crystal	space group	system	theory	remark	result
Sn_6 on Si(100)-(2×1) fully terminated by H at one H per dimer atom	-	unreacted with the surface	r²SCAN+rVV10	this method missed its lab check	energy of the non-flat (heaped or upright) geometry referenced to the flat-lying geometry -1.74 eV
one C atom on free-standing graphene with a divacancy rebuilt as three pentagons and three heptagons	-	-	r²SCAN+rVV10	bonds of the sheet break open; may not be converged; only between two bound sites, not for getting free; leaving the opening costs more; changing places with one of the sheet's atoms may be far easier	ZPE correction to Ea for passing through the sheet, from the adsorbed configuration -0.01 eV
the reaction NH3* → NH2* + H* on Mo(110) precovered with 6.2 I per nm²	-	1.12 nm² cell	RPBE//rev-vdW-DF2	not checked against measurements	energy of reaction with all species adsorbed separately -0.41 eV
substitutional Cd on the W site in freestanding 2H-WS2 monolayer	-	-	dielectric-dependent range-separated hybrid r²SCAN	such values missed their lab check	(+/0) level relative to the valence band maximum 0.60 eV; (+/0) level's depth below the conduction band minimum 2.33 eV; position of the +1/0 defect transition level relative to E_vac -5.83 eV; (0/-) level relative to the valence band maximum 1.61 eV; (0/-) level's depth below the conduction band minimum 1.32 eV; position of the 0/-1 defect transition level relative to E_vac -4.82 eV
aluminum nitride (AlN)	-	Sb dopant on a N site (SbN), charge +3, spin 3/2, about C3v symmetry, nucleus: Al with 4 N at 1.85 to 1.91 Å, 4.93 Å from the atom with the most spin, mean of 6 alike	PBEsol on HSE06 geometries	the ground state is unsure	²⁷Al quadrupolar coupling constant -5.10 MHz; spin-up minus spin-down electron count in the atom's Voronoi cell 0.009 electrons
attack of aqueous OH⁻ that breaks the Si–Si bond of the Si cluster model SiH3-SiH3	-	4 further explicit waters, etchant at 1 mol/L, associative path	r²SCAN-D4/SMD//B3LYP-D4	this method missed its lab check	ΔG of the product complex vs. separated reactants (25 °C) -75.9 kJ/mol
gaseous MoF5(SH)	-	name: pentafluoro(sulfanyl)molybdenum	binary-encounter-Bethe (BEB) theory on G0W0 levels//ωB97X-D3(BJ)	not checked against measurements	Maxwell-averaged electron ionisation rate coefficient ⟨σv⟩ at Te = 2 eV 1e-16 m³/s; Maxwell-averaged electron ionisation rate coefficient ⟨σv⟩ at Te = 3 eV 1.2e-15 m³/s; Maxwell-averaged electron ionisation rate coefficient ⟨σv⟩ at Te = 5 eV 1e-14 m³/s; Maxwell-averaged electron ionisation rate coefficient ⟨σv⟩ at Te = 10 eV 6.8e-14 m³/s
SiBrN(CH3)2* → SiN(CH3)2* + Br* elementary reaction on Si-terminated ZrSi2 ((021) facet, axes c < a < b)	-	-	rev-vdW-DF2	the barrier may be too low, as DFT didn't follow the whole path	Si–Br distance in the transition state, breaking bond 3.03 Å; modulus of the imaginary harmonic frequency of the transition structure on a rigid slab 10 cm-1; net Bader charge of the adsorbate at the transition state -0.50 e; ZPE difference between transition state and initial state -0.01 eV
interstitial molecular N2 in amorphous gallium zinc oxide (Ga:Zn = 1:5)	-	at a site beside a void where it rests at charge 0 as an N2 molecule, with N bonded to no metal, and N bonded to Zn at 2.44 Å, Fermi level at the conduction band minimum, against N2 gas	r2SCAN	a learned potential made the glass; not checked against measurements; without dispersion; one site in one model	formation energy in charge state 0 1.02 eV
amorphous oxide with a metal composition of In:Ga:Zn = 1:2:1	-	Ga atom (bonded to 4 O at 1.81 to 1.89 Å), defect-free, quenched sample 7	HSE06 on r²SCAN geometries	such values missed their lab check; a learned potential made the glass	⁷¹Ga NMR quadrupolar coupling parameter C_Q 20.2 MHz
RhCl3/Rh(100)	-	-	detailed balance with unit sticking on rev-vdW-DF2	this method missed its lab check on binding energies; a pose with a barely broken bond is lower; some starts fell apart, so it may be short-lived	log10(kd/s⁻¹) for desorption at 200 °C -35.6; log10(kd/s⁻¹) for desorption at 300 °C -26.1; log10(kd/s⁻¹) for desorption at 400 °C -19.6
amorphous oxide with a metal composition of In:Ga:Zn = 2:1:2	-	Zn atom (bonded to 5 O; to 4 O without the defect; 3.31 Å from the defect) at an O vacancy with one H 3.2 Å away (charge -1; as H on metal; the missing O was bonded to 1 In, 1 Ga and 2 Zn; the metals nearest to the vacant site are Ga at 1.5 Å, In at 1.9 Å, Zn at 2.2 Å, In at 3.0 Å and In at 3.6 Å)	r2SCAN	such values missed their lab check; a learned potential made the glass; metals trap two of the electrons, and in HSE06 such forms are almost never as stable as charge +1; the sign means little, as η is near 1	nuclear quadrupole coupling constant C_Q of ⁶⁷Zn -5.8 MHz; quadrupolar asymmetry parameter ηQ 0.96
the transition state of the gas-phase ligand exchange PtF6 + BCl3 → PtClF5 + BCl2F	-	triplet path, step 2 of 2	ωB97X-D3(BJ)	-	absolute frequency of the imaginary mode 116 cm-1; overall charge on the first reactant's atoms by Hirshfeld (stockholder) partitioning -0.17 e; α minus β electron population on the first reactant's atoms 1.06
H3O⁺-assisted cleavage of the Si–O bond by H3PO4 in water for the Si(OH)3-OSiH3 cluster model of SiO2	-	3 further explicit waters, etchant at 1 mol/L, its parts already together, associative path	ωB97M-V/C-PCM//B3LYP-D4	this method missed its lab check	ΔG of the product complex vs. separated reactants (25 °C) 41.5 kJ/mol
gaseous Ru(C6H6)(chd)	-	name: (benzene)(1,3-cyclohexadiene)ruthenium	G0W0@ωB97X-D3(BJ)//ωB97X-D3(BJ)	not checked against measurements	electron binding energy of occupied level 1, numbered downward from the highest with degenerate levels taken together 6.8 eV; electron binding energy of occupied level 2, numbered downward from the highest with degenerate levels taken together 7.1 eV; electron binding energy of occupied level 3, numbered downward from the highest with degenerate levels taken together 7.7 eV; electron binding energy of occupied level 4, numbered downward from the highest with degenerate levels taken together 7.8 eV; electron binding energy of occupied level 5, numbered downward from the highest with degenerate levels taken together 8.3 eV; electron binding energy of occupied level 6, numbered downward from the highest with degenerate levels taken together 10.3 eV
gaseous Ru(C2Me2)(CO)4	-	name: (2-butyne)tetracarbonylruthenium	binary-encounter-Bethe (BEB) theory on G0W0 levels//ωB97X-D3(BJ)	not checked against measurements	total electron ionization (EI) cross-section maximum 28.8 Å²; E(σ_max) for electron-impact ionization 81 eV
bimolecular gas-phase exchange IrH2F4 + SiH4 → IrH3F3 + SiH3F	-	-	ωB97X-D3(BJ)	-	distance between the newly bonded Si and F atoms in the second product 1.61 Å; second-product Mayer bond order for the newly created Si–F bond 1.06; Hirshfeld charge on Si in the second product 0.43 e
the reaction SiCl4* → SiCl3* + Cl* on Si-terminated IrSi(011) (axes b < a < c) precovered with 7.6 Si per nm²	-	1.57 nm² cell	rev-vdW-DF2	this method missed its lab check on clean surfaces' barriers; the saddle is mainly another motion than the bond's breaking; it binds differently on the clean surface	ΔΔE_TS (covered − clean, each vs. gas phase) -0.39 eV
monoclinic hafnium oxide	P2_1/c, #14	O vacancy paired with a W dopant on a Hf site (VO–WHf), on the O site with 4 Hf neighbours at a mean 2.20 Å, net spin 2 μB at charge +2 and 1 μB at charge +1, in a metastable form at charge +2	HISS	the host also self-traps holes; such values missed their lab check	vertical emission energy for radiative hole capture at charge state +1 2.61 eV; vertical photoionization energy for hole emission from charge state +2 4.96 eV
amorphous oxide with a metal composition of In:Ga:Zn = 4:1:1	-	O atom (bonded to 3 In and 1 Ga; 2.97 Å from the defect) at interstitial H (charge +1; as a hydroxyl; nearest metals Ga at 2.3 Å, Ga at 2.6 Å, In at 2.7 Å, Zn at 3.2 Å and In at 3.2 Å)	r2SCAN	such values missed their lab check; a learned potential made the glass	¹⁷O quadrupolar coupling constant C_Q -2.83 MHz; quadrupolar asymmetry parameter ηQ 0.55
strontium and niobium co-doped o-HfO2 (Pbcn), dopant contents 3.12% Sr and 6.25% Nb of cation sites	-	stress-free, one quasi-random Hf29Nb2SrO64 cell	r²SCAN+rVV10	not checked against measurements	energy relative to the polar orthorhombic Pca2_1 phase 59.9 meV per formula unit
Ta	Im-3m	Ag migration by the vacancy mechanism, path: the lowest for long-range travel, on Ta's site, paired with a vacancy of Ta	RPBE	the same calculation in PBEsol missed its lab check	lowest principal value of the elastic dipole difference, saddle point minus orientation-averaged ground state (positive = expansive) -1.4 eV; ΔP2 (ΔP1 ≤ ΔP2 ≤ ΔP3), principal values of the saddle-point elastic dipole minus the orientation-averaged ground-state dipole, positive = expansive 3.7 eV; largest eigenvalue of ΔPij = Pij(saddle) − ⟨Pij(ground state)⟩ averaged over orientations (positive for lattice expansion) 3.7 eV
gas-phase dissociation Mn(EtCp)(OH) → Mn(OH) + EtCp	-	-	PBE0-D3(BJ)//ωB97X-D3(BJ)	not checked against measurements	bond dissociation energy (BDE) at 0 K 3.10 eV
PtF6* dissociation to PtF5* + F* at the (111) surface of platinum	-	-	optB88-vdW//rev-vdW-DF2	the same calculation in rev-vdW-DF2 missed its lab check	transition-state energy relative to the adsorbed reactant 0.87 eV; apparent activation energy relative to the gas-phase reactant -2.56 eV